Computed values

Task: estimate the DFT (r2SCAN) result for K4Zn2SnGe (Amm2, No. 38).
Answer: shear modulus 8.8 GPa, Young's modulus of elasticity 22.6 GPa, lateral contraction ratio ν 0.28, volumetric mass density 2.98 g/cm^3, bulk modulus 17.0 GPa and elastic anisotropy index Aᵁ 2.2

Task: estimate the DFT (r2SCAN) result for La2Ni3AgAs4 (P-4m2, No. 115).
Answer: shear modulus 47.7 GPa, Young's modulus of elasticity 125 GPa, lateral contraction ratio ν 0.31, volumetric mass density 7.91 g/cm^3, bulk modulus 112 GPa and elastic anisotropy index Aᵁ 0.16

Task: estimate the r2SCAN+rVV10 result for Sr2AuAs (R-3m, No. 166).
Answer: shear modulus 19.0 GPa, Young's modulus of elasticity 47.9 GPa, lateral contraction ratio ν 0.26, volumetric mass density 5.86 g/cm^3, bulk modulus 31.0 GPa and elastic anisotropy index Aᵁ 2.8

Task: estimate the r2SCAN+U result for Ti3O5F (P-1, No. 2).
Answer: shear modulus 88.9 GPa, Young's modulus of elasticity 229 GPa, lateral contraction ratio ν 0.29, volumetric mass density 4.12 g/cm^3, bulk modulus 171 GPa and elastic anisotropy index Aᵁ 1.4

Q: What does DFT (r2SCAN) give for NiTi3S6 (R-3)?
A: The shear modulus is 51.3 GPa, the Young's modulus of elasticity is 123 GPa, the lateral contraction ratio ν is 0.20, the volumetric mass density is 3.81 g/cm^3, the bulk modulus is 66.7 GPa and the elastic anisotropy index Aᵁ is 0.37.

Task: estimate the r2SCAN+rVV10 result for BiSe2 (C2/m).
Answer: shear modulus 15.6 GPa, Young's modulus of elasticity 40.1 GPa, lateral contraction ratio ν 0.29, volumetric mass density 7.30 g/cm^3, bulk modulus 27.2 GPa and elastic anisotropy index Aᵁ 3.0

Task: estimate the DFT (r2SCAN) result for SrPd(SO4)2 (R-3).
Answer: shear modulus 35.2 GPa, Young's modulus of elasticity 90.0 GPa, lateral contraction ratio ν 0.28, volumetric mass density 4.37 g/cm^3, bulk modulus 65.5 GPa and elastic anisotropy index Aᵁ 0.82

Q: What does r2SCAN+U give for MgMn2Sb4O12 (P1, No. 1)?
A: The shear modulus is 34.8 GPa, the Young's modulus of elasticity is 93.6 GPa, the lateral contraction ratio ν is 0.34, the volumetric mass density is 5.41 g/cm^3, the bulk modulus is 89.8 GPa and the elastic anisotropy index Aᵁ is 4.3.

Q: What does DFT (r2SCAN) give for Ir4PdIn5 (P4/mmm, No. 123)?
A: The shear modulus is 66.5 GPa, the Young's modulus of elasticity is 178 GPa, the lateral contraction ratio ν is 0.34, the volumetric mass density is 14.2 g/cm^3, the bulk modulus is 182 GPa and the elastic anisotropy index Aᵁ is 0.60.

Q: What does r2SCAN+U give for KV(SO4)2 (C2/m, No. 12)?
A: The shear modulus is 24.8 GPa, the Young's modulus of elasticity is 61.3 GPa, the lateral contraction ratio ν is 0.24, the volumetric mass density is 2.82 g/cm^3, the bulk modulus is 31.5 GPa and the elastic anisotropy index Aᵁ is 1.5.

Task: estimate the DFT (r2SCAN) result for Sr2Pd3CuGe4 (P-4m2).
Answer: shear modulus 35.6 GPa, Young's modulus of elasticity 93.5 GPa, lateral contraction ratio ν 0.31, volumetric mass density 7.20 g/cm^3, bulk modulus 83.4 GPa and elastic anisotropy index Aᵁ 0.35

Q: What does r2SCAN+rVV10 give for Rb2SnI2Br4 (I4/m)?
A: The shear modulus is 5.9 GPa, the Young's modulus of elasticity is 15.5 GPa, the lateral contraction ratio ν is 0.32, the volumetric mass density is 4.41 g/cm^3, the bulk modulus is 14.6 GPa and the elastic anisotropy index Aᵁ is 0.63.